Relaxed structures from a DFT study of the reaction AsH3(g) → AsH2* + H* (dissociative adsorption; AsH2 goes to the As atom and H to the Si atom) at the two atoms of one dimer (bare Si and bare As) on clean Si(001)-2×1

They can include metastable forms and reference structures, such as a clean host or a free molecule. Learned potentials proposed many of the starting structures, and made any amorphous part.

A slab (As2H35Si111, net moment 1 μB), relaxed in r2SCAN+rVV10 with the first 64 atoms held:
148
Lattice="15.3748 0 0 0 15.3748 0 0 0 25" pbc="T T F"
H 1.922 0.789 6
H 5.766 0.789 6
H 9.609 0.789 6
H 13.453 0.789 6
H 1.922 3.055 6
H 5.766 3.055 6
H 9.609 3.055 6
H 13.453 3.055 6
H 1.922 4.633 6
H 5.766 4.633 6
H 9.609 4.633 6
H 13.453 4.633 6
H 1.922 6.899 6
H 5.766 6.899 6
H 9.609 6.899 6
H 13.453 6.899 6
H 1.922 8.476 6
H 5.766 8.476 6
H 9.609 8.476 6
H 13.453 8.476 6
H 1.922 10.742 6
H 5.766 10.742 6
H 9.609 10.742 6
H 13.453 10.742 6
H 1.922 12.32 6
H 5.766 12.32 6
H 9.609 12.32 6
H 13.453 12.32 6
H 1.922 14.586 6
H 5.766 14.586 6
H 9.609 14.586 6
H 13.453 14.586 6
Si 1.922 1.922 6.968
Si 5.766 1.922 6.968
Si 9.609 1.922 6.968
Si 13.453 1.922 6.968
Si 1.922 5.766 6.968
Si 5.766 5.766 6.968
Si 9.609 5.766 6.968
Si 13.453 5.766 6.968
Si 1.922 9.609 6.968
Si 5.766 9.609 6.968
Si 9.609 9.609 6.968
Si 13.453 9.609 6.968
Si 1.922 13.453 6.968
Si 5.766 13.453 6.968
Si 9.609 13.453 6.968
Si 13.453 13.453 6.968
Si 0 1.922 8.327
Si 3.844 1.922 8.327
Si 7.687 1.922 8.327
Si 11.531 1.922 8.327
Si 0 5.766 8.327
Si 3.844 5.766 8.327
Si 7.687 5.766 8.327
Si 11.531 5.766 8.327
Si 0 9.609 8.327
Si 3.844 9.609 8.327
Si 7.687 9.609 8.327
Si 11.531 9.609 8.327
Si 0 13.453 8.327
Si 3.844 13.453 8.327
Si 7.687 13.453 8.327
Si 11.531 13.453 8.327
Si 3.865 0.002 9.687
Si 7.624 -0.001 9.686
Si 11.548 0 9.685
Si 15.319 0 9.683
Si 3.901 3.843 9.683
Si 7.669 3.842 9.686
Si 11.589 3.844 9.686
Si 15.352 3.845 9.687
Si 3.861 7.685 9.684
Si 7.624 7.688 9.677
Si 11.556 7.687 9.679
Si 15.32 7.688 9.682
Si 3.905 11.532 9.679
Si 7.668 11.533 9.685
Si 11.589 11.531 9.683
Si 15.354 11.53 9.686
Si 1.9 -0.001 10.946
Si 9.58 -0.001 10.945
Si 1.946 3.843 10.944
Si 1.899 7.686 10.946
Si 9.582 7.688 10.923
Si 1.952 11.531 10.936
Si 9.633 11.532 10.946
Si 9.634 3.843 10.95
Si 13.429 0.001 11.136
Si 5.79 3.837 11.139
Si 13.474 3.851 11.148
Si 5.741 7.691 11.139
Si 13.435 7.686 11.136
Si 5.79 11.538 11.139
Si 13.473 11.525 11.142
Si 5.74 15.372 11.151
Si 9.635 5.778 12.249
Si 9.636 9.601 12.247
Si 1.922 1.923 12.27
Si 9.612 1.918 12.276
Si 1.918 5.763 12.272
Si 1.925 9.609 12.258
Si 1.928 13.453 12.26
Si 9.612 13.452 12.276
Si 13.458 1.922 12.546
Si 5.748 5.765 12.539
Si 5.738 9.615 12.542
Si 13.462 13.453 12.539
Si 5.765 1.922 12.561
Si 13.443 5.776 12.558
Si 13.447 9.6 12.552
Si 5.755 13.449 12.564
Si 0.105 1.814 13.806
Si 7.798 1.806 13.816
Si 3.731 2.026 13.81
Si 11.437 2.032 13.804
Si 3.729 5.659 13.81
Si 7.797 5.794 13.756
Si 11.392 5.751 13.778
Si 0.099 5.874 13.807
Si 0.126 9.519 13.756
Si 7.796 9.586 13.754
Si 11.397 9.625 13.772
Si 3.719 9.74 13.817
Si 3.723 13.325 13.819
Si 11.441 13.347 13.797
Si 0.13 13.54 13.759
Si 7.794 13.567 13.817
Si 10.552 0.001 14.546
Si 0.985 3.845 14.543
Si 8.729 3.812 14.539
Si 2.853 7.7 14.523
Si 2.847 15.362 14.526
Si 8.724 11.565 14.551
Si 0.862 11.529 14.756
Si 8.576 7.691 14.906
Si 10.943 3.889 15.208
Si 0.631 7.708 15.227
As 10.983 7.691 15.179
Si 10.954 11.488 15.208
Si 0.623 15.354 15.232
Si 8.327 -0.001 15.269
Si 3.209 3.842 15.265
Si 3.218 11.532 15.334
H 13.504 11.511 16.664
As 15.005 11.505 16.838
H 15.201 10.322 17.736
H 15.208 12.642 17.793

A slab (As2H35Si111, net moment 1 μB), relaxed in r2SCAN+rVV10 with the first 64 atoms held:
148
Lattice="15.3748 0 0 0 15.3748 0 0 0 25" pbc="T T F"
H 1.922 0.789 6
H 5.766 0.789 6
H 9.609 0.789 6
H 13.453 0.789 6
H 1.922 3.055 6
H 5.766 3.055 6
H 9.609 3.055 6
H 13.453 3.055 6
H 1.922 4.633 6
H 5.766 4.633 6
H 9.609 4.633 6
H 13.453 4.633 6
H 1.922 6.899 6
H 5.766 6.899 6
H 9.609 6.899 6
H 13.453 6.899 6
H 1.922 8.476 6
H 5.766 8.476 6
H 9.609 8.476 6
H 13.453 8.476 6
H 1.922 10.742 6
H 5.766 10.742 6
H 9.609 10.742 6
H 13.453 10.742 6
H 1.922 12.32 6
H 5.766 12.32 6
H 9.609 12.32 6
H 13.453 12.32 6
H 1.922 14.586 6
H 5.766 14.586 6
H 9.609 14.586 6
H 13.453 14.586 6
Si 1.922 1.922 6.968
Si 5.766 1.922 6.968
Si 9.609 1.922 6.968
Si 13.453 1.922 6.968
Si 1.922 5.766 6.968
Si 5.766 5.766 6.968
Si 9.609 5.766 6.968
Si 13.453 5.766 6.968
Si 1.922 9.609 6.968
Si 5.766 9.609 6.968
Si 9.609 9.609 6.968
Si 13.453 9.609 6.968
Si 1.922 13.453 6.968
Si 5.766 13.453 6.968
Si 9.609 13.453 6.968
Si 13.453 13.453 6.968
Si 0 1.922 8.327
Si 3.844 1.922 8.327
Si 7.687 1.922 8.327
Si 11.531 1.922 8.327
Si 0 5.766 8.327
Si 3.844 5.766 8.327
Si 7.687 5.766 8.327
Si 11.531 5.766 8.327
Si 0 9.609 8.327
Si 3.844 9.609 8.327
Si 7.687 9.609 8.327
Si 11.531 9.609 8.327
Si 0 13.453 8.327
Si 3.844 13.453 8.327
Si 7.687 13.453 8.327
Si 11.531 13.453 8.327
Si 3.864 0 9.688
Si 7.633 0.001 9.686
Si 15.311 0.001 9.683
Si 3.904 3.843 9.678
Si 7.673 3.841 9.681
Si 11.591 3.845 9.683
Si 15.349 3.845 9.687
Si 3.858 7.687 9.686
Si 7.631 7.687 9.677
Si 11.556 7.688 9.68
Si 15.31 7.687 9.682
Si 3.905 11.532 9.681
Si 7.673 11.532 9.685
Si 11.586 11.53 9.688
Si 15.349 11.53 9.689
Si 11.551 15.373 9.684
Si 1.892 0.002 10.942
Si 9.59 -0.001 10.947
Si 1.949 3.844 10.934
Si 9.636 3.838 10.941
Si 1.889 7.687 10.945
Si 9.588 7.682 10.929
Si 1.949 11.532 10.938
Si 9.632 11.529 10.956
Si 5.745 0 11.143
Si 13.426 0.005 11.144
Si 5.791 3.838 11.129
Si 5.744 7.69 11.131
Si 13.43 7.684 11.144
Si 5.793 11.539 11.137
Si 13.472 3.851 11.151
Si 13.471 11.525 11.153
Si 9.645 5.769 12.24
Si 1.924 1.927 12.266
Si 9.626 1.917 12.265
Si 1.918 5.76 12.269
Si 1.918 9.612 12.269
Si 9.634 9.593 12.253
Si 1.923 13.453 12.267
Si 9.612 13.454 12.28
Si 5.777 1.925 12.549
Si 5.758 5.764 12.526
Si 5.755 9.612 12.536
Si 13.452 13.456 12.55
Si 13.442 1.928 12.555
Si 13.424 5.772 12.567
Si 13.435 9.598 12.564
Si 5.773 13.454 12.556
Si 7.818 5.778 13.718
Si 0.105 1.819 13.8
Si 7.829 1.833 13.764
Si 3.746 2.03 13.796
Si 11.423 2.069 13.825
Si 3.741 5.657 13.795
Si 11.374 5.719 13.797
Si 0.095 5.868 13.803
Si 0.099 9.502 13.803
Si 7.797 9.58 13.761
Si 11.384 9.619 13.79
Si 3.736 9.724 13.802
Si 3.74 13.346 13.802
Si 11.43 13.358 13.81
Si 0.106 13.56 13.801
Si 7.798 13.577 13.82
Si 2.853 0.002 14.528
Si 10.552 0.027 14.54
Si 2.859 7.689 14.528
Si 0.988 11.53 14.538
Si 8.722 11.567 14.545
Si 0.985 3.845 14.55
Si 8.614 3.824 14.759
Si 8.555 7.673 14.904
Si 8.323 0.031 15.242
As 10.963 7.676 15.182
Si 10.936 11.493 15.202
Si 0.632 0.002 15.257
Si 3.227 3.844 15.263
Si 10.959 3.896 15.307
Si 0.64 7.685 15.25
Si 3.215 11.535 15.266
H 5.878 3.828 16.708
As 7.382 3.832 16.847
H 7.601 2.674 17.772
H 7.592 4.989 17.778

A slab (As2H35Si111, net moment 1 μB), relaxed in r2SCAN+rVV10 with the first 64 atoms held:
148
Lattice="15.3748 0 0 0 15.3748 0 0 0 25" pbc="T T F"
H 1.922 0.789 6
H 5.766 0.789 6
H 9.609 0.789 6
H 13.453 0.789 6
H 1.922 3.055 6
H 5.766 3.055 6
H 9.609 3.055 6
H 13.453 3.055 6
H 1.922 4.633 6
H 5.766 4.633 6
H 9.609 4.633 6
H 13.453 4.633 6
H 1.922 6.899 6
H 5.766 6.899 6
H 9.609 6.899 6
H 13.453 6.899 6
H 1.922 8.476 6
H 5.766 8.476 6
H 9.609 8.476 6
H 13.453 8.476 6
H 1.922 10.742 6
H 5.766 10.742 6
H 9.609 10.742 6
H 13.453 10.742 6
H 1.922 12.32 6
H 5.766 12.32 6
H 9.609 12.32 6
H 13.453 12.32 6
H 1.922 14.586 6
H 5.766 14.586 6
H 9.609 14.586 6
H 13.453 14.586 6
Si 1.922 1.922 6.968
Si 5.766 1.922 6.968
Si 9.609 1.922 6.968
Si 13.453 1.922 6.968
Si 1.922 5.766 6.968
Si 5.766 5.766 6.968
Si 9.609 5.766 6.968
Si 13.453 5.766 6.968
Si 1.922 9.609 6.968
Si 5.766 9.609 6.968
Si 9.609 9.609 6.968
Si 13.453 9.609 6.968
Si 1.922 13.453 6.968
Si 5.766 13.453 6.968
Si 9.609 13.453 6.968
Si 13.453 13.453 6.968
Si 0 1.922 8.327
Si 3.844 1.922 8.327
Si 7.687 1.922 8.327
Si 11.531 1.922 8.327
Si 0 5.766 8.327
Si 3.844 5.766 8.327
Si 7.687 5.766 8.327
Si 11.531 5.766 8.327
Si 0 9.609 8.327
Si 3.844 9.609 8.327
Si 7.687 9.609 8.327
Si 11.531 9.609 8.327
Si 0 13.453 8.327
Si 3.844 13.453 8.327
Si 7.687 13.453 8.327
Si 11.531 13.453 8.327
Si 3.865 0.002 9.687
Si 7.624 -0.001 9.685
Si 11.549 0 9.685
Si 15.319 0 9.683
Si 3.9 3.843 9.683
Si 7.669 3.842 9.686
Si 11.589 3.844 9.686
Si 15.352 3.845 9.687
Si 3.861 7.685 9.684
Si 7.624 7.688 9.677
Si 11.556 7.687 9.679
Si 15.32 7.688 9.681
Si 3.905 11.532 9.679
Si 7.669 11.533 9.685
Si 11.589 11.53 9.683
Si 15.354 11.53 9.686
Si 1.9 -0.001 10.946
Si 9.58 -0.001 10.944
Si 1.945 3.843 10.944
Si 1.899 7.687 10.946
Si 9.582 7.689 10.923
Si 1.952 11.532 10.937
Si 9.634 11.533 10.946
Si 9.634 3.842 10.951
Si 13.429 0.001 11.137
Si 5.79 3.837 11.139
Si 13.474 3.85 11.148
Si 5.741 7.691 11.138
Si 13.435 7.686 11.136
Si 5.79 11.538 11.139
Si 13.473 11.525 11.143
Si 5.74 15.372 11.15
Si 9.635 5.779 12.249
Si 9.637 9.601 12.247
Si 1.922 1.923 12.271
Si 9.611 1.917 12.277
Si 1.917 5.763 12.272
Si 1.927 9.609 12.258
Si 1.929 13.453 12.261
Si 9.612 13.454 12.277
Si 13.458 1.921 12.547
Si 5.747 5.766 12.538
Si 5.739 9.614 12.542
Si 13.462 13.453 12.54
Si 5.765 1.922 12.561
Si 13.443 5.776 12.559
Si 13.448 9.599 12.552
Si 5.757 13.449 12.564
Si 0.105 1.813 13.806
Si 7.797 1.803 13.816
Si 3.732 2.027 13.81
Si 11.436 2.03 13.804
Si 3.729 5.66 13.809
Si 7.797 5.793 13.756
Si 11.392 5.751 13.778
Si 0.099 5.874 13.807
Si 0.127 9.518 13.755
Si 7.796 9.587 13.753
Si 11.397 9.625 13.772
Si 3.721 9.741 13.818
Si 3.725 13.328 13.819
Si 11.44 13.348 13.798
Si 0.13 13.54 13.76
Si 7.795 13.568 13.817
Si 10.548 0 14.547
Si 0.985 3.845 14.542
Si 8.728 3.81 14.538
Si 2.853 7.702 14.523
Si 2.849 15.364 14.526
Si 8.724 11.566 14.552
Si 0.863 11.528 14.755
Si 8.577 7.691 14.902
Si 10.942 3.888 15.206
Si 0.63 7.708 15.228
As 10.983 7.691 15.178
Si 10.954 11.488 15.207
Si 0.624 15.353 15.233
Si 3.209 3.844 15.265
Si 3.219 11.534 15.333
Si 8.323 15.373 15.274
H 13.518 11.473 16.686
As 15.02 11.489 16.844
H 15.248 10.304 17.731
H 15.214 12.621 17.807

A slab (As2H35Si111, net moment 1 μB), relaxed in r2SCAN+rVV10 with the first 64 atoms held:
148
Lattice="15.3748 0 0 0 15.3748 0 0 0 25" pbc="T T F"
H 1.922 0.789 6
H 5.766 0.789 6
H 9.609 0.789 6
H 13.453 0.789 6
H 1.922 3.055 6
H 5.766 3.055 6
H 9.609 3.055 6
H 13.453 3.055 6
H 1.922 4.633 6
H 5.766 4.633 6
H 9.609 4.633 6
H 13.453 4.633 6
H 1.922 6.899 6
H 5.766 6.899 6
H 9.609 6.899 6
H 13.453 6.899 6
H 1.922 8.476 6
H 5.766 8.476 6
H 9.609 8.476 6
H 13.453 8.476 6
H 1.922 10.742 6
H 5.766 10.742 6
H 9.609 10.742 6
H 13.453 10.742 6
H 1.922 12.32 6
H 5.766 12.32 6
H 9.609 12.32 6
H 13.453 12.32 6
H 1.922 14.586 6
H 5.766 14.586 6
H 9.609 14.586 6
H 13.453 14.586 6
Si 1.922 1.922 6.968
Si 5.766 1.922 6.968
Si 9.609 1.922 6.968
Si 13.453 1.922 6.968
Si 1.922 5.766 6.968
Si 5.766 5.766 6.968
Si 9.609 5.766 6.968
Si 13.453 5.766 6.968
Si 1.922 9.609 6.968
Si 5.766 9.609 6.968
Si 9.609 9.609 6.968
Si 13.453 9.609 6.968
Si 1.922 13.453 6.968
Si 5.766 13.453 6.968
Si 9.609 13.453 6.968
Si 13.453 13.453 6.968
Si 0 1.922 8.327
Si 3.844 1.922 8.327
Si 7.687 1.922 8.327
Si 11.531 1.922 8.327
Si 0 5.766 8.327
Si 3.844 5.766 8.327
Si 7.687 5.766 8.327
Si 11.531 5.766 8.327
Si 0 9.609 8.327
Si 3.844 9.609 8.327
Si 7.687 9.609 8.327
Si 11.531 9.609 8.327
Si 0 13.453 8.327
Si 3.844 13.453 8.327
Si 7.687 13.453 8.327
Si 11.531 13.453 8.327
Si 3.864 0 9.689
Si 7.636 0 9.694
Si 11.545 0 9.693
Si 15.317 0 9.684
Si 3.897 3.843 9.682
Si 7.664 3.842 9.682
Si 11.584 3.845 9.688
Si 15.358 3.844 9.684
Si 3.859 7.687 9.682
Si 7.627 7.687 9.674
Si 11.566 7.687 9.67
Si 15.324 7.687 9.678
Si 3.896 11.532 9.682
Si 7.663 11.534 9.682
Si 11.584 11.53 9.687
Si 15.357 11.531 9.684
Si 1.896 0 10.948
Si 1.947 3.841 10.949
Si 9.623 3.833 10.95
Si 1.897 7.687 10.948
Si 9.595 7.687 10.908
Si 1.946 11.533 10.949
Si 9.622 11.543 10.947
Si 9.585 0.001 10.975
Si 5.743 0.001 11.148
Si 13.429 0 11.142
Si 5.786 3.833 11.134
Si 13.479 3.836 11.138
Si 5.742 7.688 11.131
Si 13.438 7.687 11.13
Si 5.785 11.542 11.134
Si 13.478 11.538 11.139
Si 9.608 5.778 12.226
Si 9.604 9.599 12.221
Si 1.928 1.92 12.274
Si 9.622 1.929 12.302
Si 1.919 5.765 12.27
Si 1.917 9.609 12.271
Si 9.622 13.447 12.301
Si 1.926 13.453 12.275
Si 5.739 5.763 12.527
Si 13.473 5.767 12.534
Si 5.737 9.613 12.527
Si 13.471 9.607 12.536
Si 5.766 1.924 12.558
Si 13.465 1.919 12.553
Si 5.765 13.452 12.557
Si 13.464 13.455 12.553
Si 11.405 5.615 13.71
Si 7.788 5.772 13.739
Si 7.786 9.607 13.737
Si 11.398 9.756 13.708
Si 0.115 1.812 13.805
Si 7.792 1.817 13.817
Si 3.739 2.027 13.807
Si 11.447 2.024 13.814
Si 3.729 5.655 13.807
Si 0.111 5.866 13.807
Si 0.11 9.507 13.808
Si 3.728 9.721 13.807
Si 3.738 13.348 13.807
Si 11.446 13.347 13.815
Si 0.114 13.562 13.806
Si 7.791 13.561 13.816
Si 2.863 0 14.541
Si 0.99 3.838 14.539
Si 2.858 7.688 14.534
Si 0.989 11.536 14.54
Si 10.584 -0.001 14.575
Si 8.714 3.806 14.559
Si 8.719 11.572 14.555
Si 8.442 7.691 14.938
As 10.88 7.689 14.857
Si 8.349 0 15.241
Si 0.639 -0.001 15.267
Si 3.214 3.842 15.267
Si 10.946 3.87 15.252
Si 0.632 7.686 15.261
Si 3.214 11.535 15.268
Si 10.947 11.502 15.255
H 8.11 7.69 16.39
H 13.125 7.887 16.65
H 11.742 6.302 17.233
As 11.688 7.824 17.159

A slab (As2H35Si111, net moment 1 μB), relaxed in r2SCAN+rVV10 with the first 64 atoms held:
148
Lattice="15.3748 0 0 0 15.3748 0 0 0 25" pbc="T T F"
H 1.922 0.789 6
H 5.766 0.789 6
H 9.609 0.789 6
H 13.453 0.789 6
H 1.922 3.055 6
H 5.766 3.055 6
H 9.609 3.055 6
H 13.453 3.055 6
H 1.922 4.633 6
H 5.766 4.633 6
H 9.609 4.633 6
H 13.453 4.633 6
H 1.922 6.899 6
H 5.766 6.899 6
H 9.609 6.899 6
H 13.453 6.899 6
H 1.922 8.476 6
H 5.766 8.476 6
H 9.609 8.476 6
H 13.453 8.476 6
H 1.922 10.742 6
H 5.766 10.742 6
H 9.609 10.742 6
H 13.453 10.742 6
H 1.922 12.32 6
H 5.766 12.32 6
H 9.609 12.32 6
H 13.453 12.32 6
H 1.922 14.586 6
H 5.766 14.586 6
H 9.609 14.586 6
H 13.453 14.586 6
Si 1.922 1.922 6.968
Si 5.766 1.922 6.968
Si 9.609 1.922 6.968
Si 13.453 1.922 6.968
Si 1.922 5.766 6.968
Si 5.766 5.766 6.968
Si 9.609 5.766 6.968
Si 13.453 5.766 6.968
Si 1.922 9.609 6.968
Si 5.766 9.609 6.968
Si 9.609 9.609 6.968
Si 13.453 9.609 6.968
Si 1.922 13.453 6.968
Si 5.766 13.453 6.968
Si 9.609 13.453 6.968
Si 13.453 13.453 6.968
Si 0 1.922 8.327
Si 3.844 1.922 8.327
Si 7.687 1.922 8.327
Si 11.531 1.922 8.327
Si 0 5.766 8.327
Si 3.844 5.766 8.327
Si 7.687 5.766 8.327
Si 11.531 5.766 8.327
Si 0 9.609 8.327
Si 3.844 9.609 8.327
Si 7.687 9.609 8.327
Si 11.531 9.609 8.327
Si 0 13.453 8.327
Si 3.844 13.453 8.327
Si 7.687 13.453 8.327
Si 11.531 13.453 8.327
Si 3.865 0.002 9.687
Si 7.624 -0.001 9.686
Si 11.548 0 9.686
Si 15.319 0 9.683
Si 3.9 3.843 9.683
Si 7.669 3.842 9.686
Si 11.589 3.844 9.686
Si 15.352 3.845 9.687
Si 3.861 7.685 9.684
Si 7.624 7.688 9.677
Si 11.557 7.687 9.679
Si 15.32 7.688 9.681
Si 3.905 11.532 9.679
Si 7.668 11.533 9.685
Si 11.589 11.531 9.683
Si 15.355 11.53 9.686
Si 1.9 -0.001 10.946
Si 1.945 3.843 10.944
Si 1.899 7.687 10.946
Si 9.582 7.688 10.922
Si 1.952 11.531 10.936
Si 9.633 11.533 10.945
Si 9.58 15.373 10.946
Si 9.633 3.842 10.951
Si 13.429 0.001 11.137
Si 5.79 3.837 11.139
Si 13.474 3.85 11.148
Si 5.74 7.691 11.138
Si 13.435 7.686 11.136
Si 5.79 11.538 11.139
Si 13.473 11.525 11.142
Si 5.74 15.372 11.151
Si 9.636 5.779 12.248
Si 9.637 9.6 12.246
Si 1.922 1.923 12.27
Si 9.611 1.917 12.277
Si 1.918 5.763 12.272
Si 1.926 9.609 12.258
Si 1.929 13.452 12.261
Si 9.612 13.452 12.277
Si 13.458 1.922 12.546
Si 5.747 5.765 12.538
Si 5.737 9.615 12.542
Si 13.463 13.453 12.539
Si 5.764 1.922 12.561
Si 13.444 5.776 12.558
Si 13.448 9.6 12.551
Si 5.755 13.449 12.565
Si 0.106 1.814 13.806
Si 7.797 1.806 13.816
Si 3.731 2.026 13.81
Si 11.437 2.031 13.804
Si 3.729 5.659 13.81
Si 7.797 5.792 13.756
Si 11.392 5.75 13.778
Si 0.099 5.874 13.807
Si 0.127 9.52 13.756
Si 7.796 9.588 13.753
Si 11.398 9.626 13.771
Si 3.719 9.741 13.818
Si 3.723 13.325 13.821
Si 11.442 13.348 13.798
Si 0.131 13.54 13.76
Si 7.794 13.567 13.817
Si 10.551 0 14.547
Si 0.986 3.845 14.542
Si 8.728 3.811 14.54
Si 2.853 7.7 14.524
Si 2.848 15.362 14.527
Si 8.725 11.566 14.551
Si 0.863 11.529 14.758
Si 8.579 7.691 14.899
Si 10.943 3.889 15.206
Si 0.631 7.708 15.227
As 10.985 7.692 15.178
Si 10.955 11.488 15.207
Si 0.623 15.354 15.233
Si 8.327 -0.001 15.268
Si 3.21 3.842 15.265
Si 3.219 11.533 15.338
H 13.49 11.505 16.64
As 14.99 11.503 16.831
H 15.18 10.322 17.732
H 15.179 12.641 17.788

A slab (As2H35Si111, net moment 1 μB), relaxed in r2SCAN+rVV10 with the first 64 atoms held:
148
Lattice="15.3748 0 0 0 15.3748 0 0 0 25" pbc="T T F"
H 1.922 0.789 6
H 5.766 0.789 6
H 9.609 0.789 6
H 13.453 0.789 6
H 1.922 3.055 6
H 5.766 3.055 6
H 9.609 3.055 6
H 13.453 3.055 6
H 1.922 4.633 6
H 5.766 4.633 6
H 9.609 4.633 6
H 13.453 4.633 6
H 1.922 6.899 6
H 5.766 6.899 6
H 9.609 6.899 6
H 13.453 6.899 6
H 1.922 8.476 6
H 5.766 8.476 6
H 9.609 8.476 6
H 13.453 8.476 6
H 1.922 10.742 6
H 5.766 10.742 6
H 9.609 10.742 6
H 13.453 10.742 6
H 1.922 12.32 6
H 5.766 12.32 6
H 9.609 12.32 6
H 13.453 12.32 6
H 1.922 14.586 6
H 5.766 14.586 6
H 9.609 14.586 6
H 13.453 14.586 6
Si 1.922 1.922 6.968
Si 5.766 1.922 6.968
Si 9.609 1.922 6.968
Si 13.453 1.922 6.968
Si 1.922 5.766 6.968
Si 5.766 5.766 6.968
Si 9.609 5.766 6.968
Si 13.453 5.766 6.968
Si 1.922 9.609 6.968
Si 5.766 9.609 6.968
Si 9.609 9.609 6.968
Si 13.453 9.609 6.968
Si 1.922 13.453 6.968
Si 5.766 13.453 6.968
Si 9.609 13.453 6.968
Si 13.453 13.453 6.968
Si 0 1.922 8.327
Si 3.844 1.922 8.327
Si 7.687 1.922 8.327
Si 11.531 1.922 8.327
Si 0 5.766 8.327
Si 3.844 5.766 8.327
Si 7.687 5.766 8.327
Si 11.531 5.766 8.327
Si 0 9.609 8.327
Si 3.844 9.609 8.327
Si 7.687 9.609 8.327
Si 11.531 9.609 8.327
Si 0 13.453 8.327
Si 3.844 13.453 8.327
Si 7.687 13.453 8.327
Si 11.531 13.453 8.327
Si 3.864 0 9.688
Si 7.633 -0.001 9.686
Si 11.552 0.002 9.684
Si 15.311 -0.001 9.683
Si 3.905 3.842 9.681
Si 7.672 3.842 9.685
Si 11.586 3.844 9.688
Si 15.349 3.845 9.689
Si 3.858 7.687 9.686
Si 7.631 7.688 9.677
Si 11.556 7.686 9.68
Si 15.311 7.688 9.682
Si 3.904 11.532 9.678
Si 7.673 11.534 9.681
Si 11.591 11.53 9.683
Si 15.349 11.53 9.688
Si 1.892 -0.001 10.942
Si 9.59 0.001 10.947
Si 1.949 3.843 10.937
Si 1.888 7.688 10.945
Si 9.588 7.693 10.929
Si 1.949 11.531 10.934
Si 9.636 11.536 10.942
Si 9.632 3.846 10.956
Si 5.745 0 11.143
Si 5.794 3.836 11.136
Si 5.744 7.685 11.131
Si 13.43 7.691 11.145
Si 5.791 11.537 11.129
Si 13.426 15.37 11.144
Si 13.471 3.85 11.152
Si 13.472 11.524 11.151
Si 9.645 9.606 12.24
Si 1.923 1.923 12.267
Si 9.612 1.92 12.279
Si 1.918 5.763 12.269
Si 9.634 5.781 12.253
Si 1.917 9.615 12.268
Si 1.924 13.448 12.267
Si 9.626 13.458 12.266
Si 13.451 1.919 12.55
Si 5.755 5.763 12.535
Si 5.758 9.61 12.527
Si 5.778 13.45 12.548
Si 5.773 1.921 12.557
Si 13.435 5.777 12.564
Si 13.424 9.603 12.567
Si 13.442 13.447 12.555
Si 7.817 9.596 13.718
Si 0.106 1.814 13.801
Si 7.799 1.797 13.819
Si 3.74 2.031 13.802
Si 11.429 2.018 13.81
Si 3.737 5.652 13.802
Si 7.798 5.794 13.762
Si 11.384 5.755 13.79
Si 0.099 5.871 13.803
Si 0.095 9.505 13.804
Si 3.741 9.719 13.796
Si 11.374 9.656 13.797
Si 3.746 13.346 13.796
Si 11.424 13.306 13.825
Si 7.828 13.542 13.764
Si 0.105 13.553 13.8
Si 2.854 0 14.528
Si 0.988 3.843 14.538
Si 8.723 3.807 14.546
Si 2.859 7.687 14.529
Si 10.552 15.348 14.54
Si 0.985 11.527 14.551
Si 8.613 11.55 14.759
Si 8.554 7.701 14.905
Si 10.937 3.882 15.203
As 10.963 7.698 15.182
Si 8.323 15.344 15.242
Si 3.214 3.841 15.266
Si 0.639 7.688 15.251
Si 3.227 11.533 15.262
Si 10.958 11.479 15.307
Si 0.632 15.37 15.255
H 5.877 11.547 16.708
As 7.381 11.54 16.847
H 7.589 10.38 17.774
H 7.603 12.695 17.775
